First-principles data

Within HSE06 hybrid DFT, boron monoselenide in No. 42 is found to have a calculated band gap of 2.67 eV.

Hg2SiTe4 in P1 was studied in PET-MAD-S 1.6 (machine-learned potential), where its shear modulus (Hill average) equals 9.71 GPa, its Young's modulus (Hill average) equals 24.84 GPa, its highest zone-centre vibration of the computed cell equals 363.3 cm⁻¹, its energy relative to the I-4 order equals 47.44 meV/atom, its Poisson's ratio (Hill average) equals 0.279 and its longitudinal speed of sound in a polycrystal equals 2.224 km/s.

Within CAM-B3LYP, KBaSb in F-43m is found to have a calculated band gap of 4.16 eV.

Ga3AlLi4O8 in No. 1 was studied in r2SCAN meta-GGA, where its volume equals 10.6 Å³ per atom.